Measurements on undoped Sn3N4 (γ, spinel, Fd-3m) find a band gap of 1.55 eV. When a C-on-N substitution (CN) (site 2 of 4) in tin(IV) nitride (P31c) (on 1 of 16 sublattice sites) is calculated with PBE0, the theoretical maximum bandgap in the neighbourhood of the Fermi energy is 2.159 eV.
We ran vdW-DF on an As-on-S substitution (AsS) (site 4 of 4) in WMoS2Te2 (Pm) (As doping level: 25%) (remark: doubtful: it relaxed to a cell whose proportions differ from the given one's by over 8%) and found that its density of states N(E) averaged over approximately E_F ± 0.4 eV is 0.400 states/eV per atom.
We ran PBE+D3(BJ) on Cl substituting for Se (next to 3 Ta) in TaSnS2Se2 (P3m1) (25% Cl) and found that its density of states N(E) averaged over approximately E_F ± 0.4 eV is 0.341 states/eV per atom.
When Hf2Sn2S3TeSe4 (Pm) is calculated with r2SCAN+D3(BJ), the average distance from Se to its 3 nearest neighbors is 2.689 angstrom and the average distance from Te to its 3 nearest neighbors is 2.912 angstrom.
We ran GGA-PBEsol on IrPtCu (P3m1) (remark: doubtful) and found that its density of states N(E) averaged over approximately E_F ± 0.4 eV is 1.135 states/eV per atom.
We ran GGA-PBEsol on SrHfRu4Si4(010) (C2/m) (8.3 Å thick layer) and found that its average nearest-neighbor distance is 2.463 angstrom, its film thickness t from the outermost nuclear positions is 6.933 angstrom and its separation of the closest pair of atoms is 2.311 angstrom.
When ZrVNi4 (C2/m) is calculated with GGA-PBEsol, the V/N is 12.6 A^3/atom.
Measurements on AgBr (Fm-3m) find a band gap of 2.68 eV (indirect). When rock-salt AgBr (Fm-3m) is calculated with RPBE, the theoretical energy band gap is 0.86 eV.
We ran PBE+D3(BJ) on an In-on-vanadium substitution (In_V) (next to 3 Se and 3 Te) in V2S2SeTe (P3m1) (In doping level: 25%) and found that its density of states N(E) averaged over approximately E_F ± 0.4 eV is 0.594 states/eV per atom, its degree of spin polarisation around E_F is -15.30 %, its net spin magnetisation per cell is 2.276 μB and its largest atomic spin magnetic moment is 0.764 μB.
We ran SCAN on Al4N3P (P3m1) and found that its density of states N(E) averaged over approximately E_F ± 0.4 eV is 0.050 states/eV per atom.
When FeCoNi2 (Pmmm) is calculated with LDA, the magnetic moment per atom is 1.35 μB/atom.
We ran r²SCAN on Ta2NbCr3N6 (P31m) and found that its E_f is -0.75 eV per atom.
We ran r²SCAN on PtPdSi2 (Pmn21) and found that its density of states N(E) averaged over approximately E_F ± 0.4 eV is 0.251 states/eV per atom.
When Ce substituting for Si (site 1 of 2) in GeSi2N4 (P21/m) (1 in 8) is calculated with HSEsol, the theoretical maximum bandgap in the neighbourhood of the Fermi energy is 3.226 eV and the theoretical E_LUMO − E_HOMO is 3.226 eV.
When PdNi (Pmmn) is calculated with PET-OMat-S (machine-learned potential), the E_f is 0.03 eV per atom.
We ran PBE+D3(BJ) on an atomically thin sheet of BiVC2 (P63mc) (1 monolayer) (remark: doubtful) and found that its electron affinity is 5.12 eV.
When neutral interstitial N (N_i) in ScIrAs (P31m) (supercell of 27 atoms) is calculated with GGA-PBEsol, the density of states N(E) averaged over approximately E_F ± 0.4 eV is 0.434 states/eV per atom.
When an atomically thin sheet of HfSnS4 (C2/m) (1 monolayer) is calculated with PBE+D3(BJ), the electron affinity is 6.20 eV.
We ran MACE-MPA-0+D3(BJ) (machine-learned potential) on the neutral O vacancy (VO) (site 1 of 4) in Mg3ZnO4 (Pmm2) (32-atom supercell under +0.75% (010) biaxial strain ({0001} of the parent hexagonal lattice), pure-element chemical potentials) and found that its formation energy E_f is 5.99 eV.
When lanthanum copper oxyselenide(100) (P4/nmm) (4.0 Å thick layer) is calculated with r2SCAN+D4, the VBM depth below vacuum is 4.04 eV.
When Ga3AlAs2Bi2 (Pm) is calculated with GGA-PBE, the density of states N(E) averaged over approximately E_F ± 0.4 eV is 0.117 states/eV per atom.
We ran GGA-PBEsol on a S-on-P substitution (SP) (next to 4 Ga) in InGa2P2As (P3m1) (on 1 of 8 sublattice sites) and found that its lattice constant a is 4.029 angstrom, its c-axis length is 9.791 angstrom, its mean distance between the dopant and its 4 nearest neighbours is 2.498 angstrom and its lattice volume change on a per-atom basis is 1.151 %.
We ran GGA-PBE on HfTiNbN3(110) (I4mm) (6.6 Å thick layer) and found that its density of states N(E) averaged over approximately E_F ± 0.2 eV is 0.447 states/eV per atom.
When InGaSSe (R3m) is calculated with GGA-PBE, the directionally averaged hole effective mass (harmonic mean) is 0.248 m_0.
When rutile molybdenum dioxide(001) (4.0 Å thick layer) is calculated with r2SCAN+rVV10 (remark: doubtful: it includes the strain energy of another functional's geometry), the surface energy per unit area is 1.89 J/m2.
We ran GGA-PBE on IrNiSi2 (Pmm2) and found that its E_f is -0.50 eV per atom.
We ran GGA-PBEsol on Sr2Pt2Cd(100) (Immm) (9.1 Å thick layer) and found that its workfunction is 3.05 eV.
We ran r²SCAN on L11 PtCu(10-10) (R-3m) (5.5 Å thick layer) and found that its density of states N(E) averaged over approximately E_F ± 0.2 eV is 0.783 states/eV per atom.
When a sheet of Si4H is calculated with HSE06@PBE, the theoretical energy band gap is 1.60 eV.
When GaBO2S(010) (Ima2) (9.0 Å thick layer) is calculated with GGA-PBE, the VBM depth below vacuum is 6.24 eV.
We ran SevenNet-l3i5 (machine-learned potential) on NiCuAl3 (P3m1) and found that its lowest zone-centre optic mode frequency (negative when imaginary) is 147.8 1/cm.
When a S-on-O substitution (SO) in zinc-blende ZnO (on 1 of 16 sublattice sites) is calculated with GGA-PBE, the lattice constant a is 4.676 angstrom, the mean distance between the dopant and its 4 nearest neighbours is 2.270 angstrom and the lattice volume change on a per-atom basis is 3.102 %.